With rev-vdW-DF2, we obtain for FeTaS4 (P-6m2) (+1.5% biaxial strain in the (0001) plane) a strain normal to the (0001) plane of -0.803 %.
With DFT-PBEsol, we obtain for ordered Ga0.8Al0.2P0.2As0.8 (R3m) (-1% biaxial strain in the (0001) plane) a strain normal to the (0001) plane of 0.486 %.
With DFT-PBEsol, we obtain for InGa4AlP6 (R3) (+1% biaxial strain in the (0001) plane) a strain normal to the (0001) plane of -0.427 %.
With DFT-PBEsol, we obtain for Y3Sc3InN7 (R3m) (-0.75% biaxial strain in the (0001) plane) a strain normal to the (0001) plane of 0.401 %.
Calculations on ordered Ga0.4Al0.6P0.2Sb0.8 (R3m) (-1% biaxial strain in the (0001) plane) with DFT-r2SCAN yield a strain normal to the (0001) plane of 0.504 %.
With PBE+D3(BJ), we obtain for NbWSSe3 (P3m1) (-1% biaxial strain in the (0001) plane) a strain normal to the (0001) plane of 0.355 %.
Calculations on ordered ScGa0.5Al0.5O3 (P-6m2) (-1.2% biaxial strain in the (0001) plane) with DFT-PBEsol yield a strain normal to the (0001) plane of 1.157 %.
Calculations on ZrN (P6_3/mmc) (+1.6% biaxial strain in the (0001) plane) with DFT-PBEsol yield a strain normal to the (0001) plane of -0.685 %.
Calculations on β-Si3N4 (-1.2% biaxial strain in the (0001) plane) with DFT-PBEsol yield a strain normal to the (0001) plane of 0.546 %.
With PBE+D3(BJ), we obtain for ordered MoS1.5Te0.5 (P-6m2) (+2% biaxial strain in the (0001) plane) a strain normal to the (0001) plane of -0.710 %.
With DFT-r2SCAN, we obtain for SiO2 (P6_422) (-1.6% biaxial strain in the (0001) plane) a strain normal to the (0001) plane of 1.871 %.
Calculations on HfWN2 (P-6m2) (+4.5% biaxial strain in the (0001) plane) with DFT-r2SCAN yield a strain normal to the (0001) plane of -4.166 %.